Compound & Space group & Functional & Bulk modulus [GPa] \\
\hline
Zr2TaB6 & P6/mmm & PBEsol & 272 \\
CoRh₂Ta & P4/mmm, No. 123 & HSE06 & 287 \\